Calculated properties

When the reaction MoF6 → MoF5* + F* (opening one of the surface's Si-O bonds) on methylated amorphous SiO₂ as a model for SiOCH, with 2.8 Si–CH₃ nm⁻² and 1.4 OH nm⁻² (supercell area 1.45 nm², p_gas = 10 Pa) is calculated with transition-state theory on r2SCAN+rVV10 (remark: this method missed its lab check on sticking probabilities; one patch of a glass that a learned potential made; the product can fall back, so it assumes a further step that takes 1 s; the slab may have a lower form; with estimated vibrations), the log10 of the net rate per site in s⁻¹ at 150 °C, ignoring competing reactions is -6.0, the log10 of the net rate per site in s⁻¹ at 250 °C, ignoring competing reactions is -6.5, the log10 of the net rate per site in s⁻¹ at 350 °C, ignoring competing reactions is -7.7 and the log10 of the net rate per site in s⁻¹ at 450 °C, ignoring competing reactions is -8.5.
When the reaction Mo(PhEt)2 → C16H19Mo* + H* (by C-H scission; Mo(PhEt)2 = bis(ethylbenzene)molybdenum) at a full inhibitor layer of pyridine (bound by pyridine → C5H4N* + ½ H2; 4.7 per nm²) on clean tungsten (110) surface (supercell area 1.48 nm², p_gas = 10 Pa) is calculated with transition-state theory on optB88-vdW//r2SCAN+rVV10 (remark: not checked against measurements; a structure isn't fully relaxed; assumes that the H is carried off; the inhibitors move aside, over an unknown barrier; with estimated vibrations), the log10 of the net rate per site in s⁻¹ at 150 °C, ignoring competing reactions is -14.1, the log10 of the net rate per site in s⁻¹ at 250 °C, ignoring competing reactions is -12.0 and the log10 of the net rate per site in s⁻¹ at 350 °C, ignoring competing reactions is -10.5.
When the reaction Ru(tmm)(CO)3 → Ru(CO)3* + tmm* (Ru(tmm)(CO)3 = tricarbonyl(trimethylenemethane)ruthenium) at a full inhibitor layer of aniline (bound by aniline → C6H6N* + H*; 4.5 per nm²) on bare C54-TiSi2(001) (1.57 nm² cell, gas at 10 Pa) is calculated with transition-state theory on r2SCAN+rVV10 (remark: not checked against measurements; from a constrained structure, not a true saddle; the final products' energy is unknown; the inhibitors move aside, over an unknown barrier; the slab has a lower form; with estimated vibrations), the log10 of the net rate per site in s⁻¹ at 150 °C, ignoring competing reactions is -44.0, the log10 of the net rate per site in s⁻¹ at 250 °C, ignoring competing reactions is -36.0 and the log10 of the net rate per site in s⁻¹ at 350 °C, ignoring competing reactions is -30.6.
When the reaction RuO4 → RuO3* + O* at a full inhibitor layer of butylamine (bound by BuNH2 → C4H10N* + ½ H2; 6.1 per nm²) on clean copper (111) surface (supercell area 1.48 nm², p_gas = 10 Pa) is calculated with transition-state theory on rev-vdW-DF2//r2SCAN+rVV10 (remark: not checked against measurements; from a constrained structure, not a true saddle; the adsorbed precursor is ionized, so this holds only at about one per cell; the rate leaves out the wait in a deeper state, so may be far too fast; the top may be a constrained point on the way into the layer; with estimated vibrations), the log10 of the net rate per site in s⁻¹ at 150 °C, ignoring competing reactions is -13.3, the log10 of the net rate per site in s⁻¹ at 250 °C, ignoring competing reactions is -10.6 and the log10 of the net rate per site in s⁻¹ at 350 °C, ignoring competing reactions is -8.8.
We ran transition-state theory on HSE06-D3(BJ)//r2SCAN+rVV10 on the reaction MoOCl3* + H2 → MoHOCl2* + HCl on AlN(0001) with 0.75 ML NH₂ and 0.25 ML NH₃ on the surface Al atoms, after the reaction N-H* + MoOCl₄ → N-MoOCl₃* + HCl (supercell area 1.00 nm², p_gas = 10 Pa) (remark: not checked against measurements; the polar slab has an unscreened field; the precursor's own reaction is doubtful; the reference surface relaxed to a lower form) and found that its log10 of the net rate per site in s⁻¹ at 150 °C, ignoring competing reactions is -9.2, its log10 of the net rate per site in s⁻¹ at 250 °C, ignoring competing reactions is -6.5, its log10 of the net rate per site in s⁻¹ at 350 °C, ignoring competing reactions is -4.8 and its log10 of the net rate per site in s⁻¹ at 450 °C, ignoring competing reactions is -3.7.
We ran transition-state theory on optB88-vdW//r2SCAN+rVV10 on the reaction Ru(tmm)(CO)3 → Ru(tmm)(CO)2* + CO (Ru(tmm)(CO)3 = tricarbonyl(trimethylenemethane)ruthenium) on a-Si₃N₄ surface bearing 4.3 NH₂ groups and 4.3 NH groups per nm² (supercell area 1.16 nm², p_gas = 10 Pa) (remark: r2SCAN+rVV10 missed its lab check on sticking probabilities; its edge-sharing tetrahedra may be unusually reactive; one patch of a glass that a learned potential made; the slab has a lower form) and found that its log10 of the net rate per site in s⁻¹ at 150 °C, ignoring competing reactions is -9.4, its log10 of the net rate per site in s⁻¹ at 250 °C, ignoring competing reactions is -7.6, its log10 of the net rate per site in s⁻¹ at 350 °C, ignoring competing reactions is -6.4 and its log10 of the net rate per site in s⁻¹ at 450 °C, ignoring competing reactions is -5.5.
We ran transition-state theory on rev-vdW-DF2//r2SCAN+rVV10 on the reaction O-H* + MoCl5 → O-MoCl4* + HCl at a full inhibitor layer of butylphosphonic acid (bound by BuPO3H2 + OH* → PC4H10O3* + H2O; 1.4 per nm²) on W native oxide, modeled as a-WO₃ with 4.1 OH/nm² (supercell area 1.46 nm², p_gas = 10 Pa) (remark: not checked against measurements; from a constrained structure, not a true saddle; one patch of a glass that a learned potential made; the products lie above the transition state; the separated products may be too high; with estimated vibrations) and found that its log10 of the net rate per site in s⁻¹ at 250 °C, ignoring competing reactions is -4.2, its log10 of the net rate per site in s⁻¹ at 400 °C, ignoring competing reactions is -2.9 and its log10 of the net rate per site in s⁻¹ at 550 °C, ignoring competing reactions is -2.2.
We ran transition-state theory on rev-vdW-DF2//r2SCAN+rVV10 on the reaction MoO2Cl2 → MoO2Cl* + Cl* at a full inhibitor layer of acetylacetone (enol) (bound by Hacac → C5H7O2* + ½ H2; 2.4 per nm²), less one molecule per cell, on bare Pt(111) (1.67 nm² cell, gas at 10 Pa) (remark: not checked against measurements; the product can fall back, so it assumes a further step that takes 1 s; with estimated vibrations) and found that its log10 of the net rate per site in s⁻¹ at 250 °C, ignoring competing reactions is -0.3, its log10 of the net rate per site in s⁻¹ at 400 °C, ignoring competing reactions is -2.6 and its log10 of the net rate per site in s⁻¹ at 550 °C, ignoring competing reactions is -4.5.
When the reaction O-H* + hexyne → O-(hexyne·H)* (hexyne = 3-hexyne) on a-HfO₂ slab with 6.7 surface OH per nm² (supercell area 1.19 nm², p_gas = 10 Pa) is calculated with transition-state theory on HSE06-D3(BJ)//r2SCAN+rVV10 (remark: r2SCAN+rVV10 missed its lab check on sticking probabilities; a lower path may exist; one patch of a glass that a learned potential made), the log10 of the net rate per site in s⁻¹ at 150 °C, ignoring competing reactions is -12.6, the log10 of the net rate per site in s⁻¹ at 250 °C, ignoring competing reactions is -10.6, the log10 of the net rate per site in s⁻¹ at 350 °C, ignoring competing reactions is -9.2 and the log10 of the net rate per site in s⁻¹ at 450 °C, ignoring competing reactions is -8.2.
We ran transition-state theory on r2SCAN+rVV10 on the reaction [C6H13S]* + MoCl5 → Cl* + [C6H13S]MoCl4 at a full inhibitor layer of hexanethiol (bound by HexSH + OH* → C6H13S* + H2O; 4.5 per nm²), less one molecule per cell, on amorphous Al2O3 with 7.2 OH per nm² (1.11 nm² cell, gas at 10 Pa) (remark: not checked against measurements; a higher saddle may lie on the way; from a constrained structure, not a true saddle; in the adsorbed product the ligand only bridges to the surface; one patch of a glass that a learned potential made; the products lie above the transition state; the separated products may be too high; the slab has a lower form; the top may be a constrained point on the way into the layer; with estimated vibrations) and found that its log10 of the net rate per site in s⁻¹ at 250 °C, ignoring competing reactions is 3.1, its log10 of the net rate per site in s⁻¹ at 400 °C, ignoring competing reactions is 1.9 and its log10 of the net rate per site in s⁻¹ at 550 °C, ignoring competing reactions is 1.2.
When the reaction [S]* + Ru(tmm)(CO)3 → [S]Ru(tmm)(CO)2* + CO (Ru(tmm)(CO)3 = tricarbonyl(trimethylenemethane)ruthenium) at a full inhibitor layer of benzenethiol (bound by PhSH → C6H5* + S* + ½ H2; 1.9 per nm²) on clean ruthenium (0001) surface (supercell area 1.57 nm², p_gas = 10 Pa) is calculated with transition-state theory on r2SCAN+rVV10 (remark: not checked against measurements; an unconfirmed saddle; with estimated vibrations), the log10 of the net rate per site in s⁻¹ at 150 °C, ignoring competing reactions is -11.8, the log10 of the net rate per site in s⁻¹ at 250 °C, ignoring competing reactions is -9.8 and the log10 of the net rate per site in s⁻¹ at 350 °C, ignoring competing reactions is -8.4.
We ran transition-state theory on rev-vdW-DF2//r2SCAN+rVV10 on the reaction Si-H* + PCl3 → Si-Cl* + PHCl2 on Si(110) covered by a monolayer of hydrogen (one atom bound to each uppermost Si) (supercell area 1.25 nm², p_gas = 10 Pa) (remark: this method missed its lab check on sticking probabilities) and found that its log10 of the net rate per site in s⁻¹ at 150 °C, ignoring competing reactions is -18.0, its log10 of the net rate per site in s⁻¹ at 250 °C, ignoring competing reactions is -14.5, its log10 of the net rate per site in s⁻¹ at 350 °C, ignoring competing reactions is -12.1 and its log10 of the net rate per site in s⁻¹ at 450 °C, ignoring competing reactions is -10.3.
When the reaction MoOCl4 → MoCl4* + O* at a full inhibitor layer of aniline (bound by aniline → C6H6N* + ½ H2; 2.6 per nm²) on clean molybdenum (110) surface (supercell area 1.54 nm², p_gas = 10 Pa) is calculated with transition-state theory on optB88-vdW//r2SCAN+rVV10 (remark: not checked against measurements; each molecule is taken to wait as the bound ion; from a constrained structure, not a true saddle; the adsorbed precursor is ionized, so this holds only at about one per cell; the product can fall back, so it assumes a further step that takes 1 s; with estimated vibrations), the log10 of the net rate per site in s⁻¹ at 250 °C, ignoring competing reactions is -4.9, the log10 of the net rate per site in s⁻¹ at 400 °C, ignoring competing reactions is -3.9 and the log10 of the net rate per site in s⁻¹ at 550 °C, ignoring competing reactions is -3.4.
We ran transition-state theory on optB88-vdW//r2SCAN+rVV10 on the reaction Ru(EtCp)(dmpd) → Ru(dmpd)* + EtCp* (Ru(EtCp)(dmpd) = (2,4-dimethylpentadienyl)(ethylcyclopentadienyl)ruthenium) at a full inhibitor layer of butanal (bound by butanal → C4H7O* + ½ H2; 5.6 per nm²), less one molecule per cell, on clean TiN (100) facet (supercell area 1.78 nm², p_gas = 10 Pa) (remark: not checked against measurements; a structure isn't fully relaxed; a surface atom is drawn up, over an unknown barrier; from a constrained structure, not a true saddle; its electronic state is in doubt; the final products' energy is unknown; with estimated vibrations) and found that its log10 of the net rate per site in s⁻¹ at 150 °C, ignoring competing reactions is -71.2, its log10 of the net rate per site in s⁻¹ at 250 °C, ignoring competing reactions is -57.8 and its log10 of the net rate per site in s⁻¹ at 350 °C, ignoring competing reactions is -48.7.